VNi3 in Pmmn
functional: r²SCAN
remark: metallic, and in good metals electrons carry most of the heat
Pugh's ratio B/G: 2.66
longitudinal wave speed cL: 6.44 km/s
sound velocity vT (shear mode): 3.22 km/s
average sound speed v_avg: 3.61 km/s
Debye temperature θD: 486 K
minimal lattice thermal conductivity (k_min): 1.5 W m-1 K-1

Y3ZnIn2 in P-3m1
functional: r²SCAN
remark: metallic, and in good metals electrons carry most of the heat
Pugh's ratio B/G: 2.02
longitudinal wave speed cL: 4.16 km/s
sound velocity vT (shear mode): 2.27 km/s
average sound speed v_avg: 2.53 km/s
Debye temperature θD: 257 K
minimal lattice thermal conductivity (k_min): 0.56 W m-1 K-1

Sc3VO in P4/mmm
functional: r²SCAN
remark: metallic, and in good metals electrons carry most of the heat
Pugh's ratio B/G: 1.66
longitudinal wave speed cL: 6.76 km/s
sound velocity vT (shear mode): 3.91 km/s
average sound speed v_avg: 4.34 km/s
Debye temperature θD: 497 K
minimal lattice thermal conductivity (k_min): 1.2 W m-1 K-1

Ca2MgMnSe4 in P2/m
functional: r²SCAN
Pugh's ratio B/G: 1.67
longitudinal wave speed cL: 5.02 km/s
sound velocity vT (shear mode): 2.90 km/s
average sound speed v_avg: 3.22 km/s
Debye temperature θD: 336 K
minimal lattice thermal conductivity (k_min): 0.74 W m-1 K-1